First-principles data

Crystal & Case & Functional & Remark & Mean bond distance between the magnesium atom and its first neighbours [Å] & Mg off-centering distance [Å] & Mean undoped-host bond length at the substitution site [Å] \\
\hline
AlAs (space group F-43m) doped with Mg to 1.4×10²¹ cm⁻³ (6.25% substitution of Al) & neutral dopants in a periodic supercell, lattice constants fixed at the undoped r2SCAN values, -43m site symmetry & r2SCAN & not checked against measurements & 2.557 & 0.00 & 2.459 \\
AlP (space group F-43m) doped with Mg to 1.5×10²¹ cm⁻³ (6.25% substitution of Al) & neutral dopants in a periodic supercell, lattice constants fixed at the undoped r2SCAN values, -43m site symmetry & r2SCAN & not checked against measurements & 2.486 & 0.00 & 2.372 \\